Calculated properties

formula & symmetry & system & method & ¹⁷O Fermi contact term [MHz] & anisotropic ¹⁷O hyperfine coupling constant b (A∥ = a + 2b) [MHz] & quadrupolar coupling constant χ of oxygen-17 [MHz] & spin-up minus spin-down electron count in the atom's Voronoi cell [electrons] \\
\hline
monoclinic HfO2 & P21/c & Ni on Hf's site, charge -2, spin 1, about C1 symmetry, nucleus: O with 2 Hf at 2.00 to 2.06 Å and 1 Ni at 2.09 Å, 2.09 Å from the atom with the most spin & DD-PBE0 on HSE06 geometries & -20.7 & -3.82 & -1.74 & 0.036 \\
low quartz (silicon dioxide) & - & aluminum–nitrogen defect pair (Al(Si)–N(O)), charge 0, spin 1, about C1 symmetry, nucleus: O with 2 Si at 1.59 to 1.63 Å, 2.72 Å from the atom with the most spin & DD-PBE0 on HSE06 geometries & -2.39 & -0.91 & -5.23 & 0.010 \\
alpha-aluminum oxide & - & nitrogen–vacancy defect pair (N(O)–v(O)), charge 0, spin 1/2, about C1 symmetry, nucleus: O with 4 Al at 1.85 to 1.97 Å, 3.26 Å from the atom with the most spin & PBEsol on HSE06 geometries & -13.6 & -2.86 & 2.10 & 0.022 \\
IGZO & P2/m & manganese at the gallium position, Ga and Zn ordered in rows, charge +2, spin 1, about Cs symmetry, nucleus: O with 1 Mn at 1.82 Å and 3 In at 2.27 to 2.34 Å, 1.82 Å from the atom with the most spin & DD-PBE0 on HSE06 geometries & -0.99 & 4.78 & -4.69 & 0.013 \\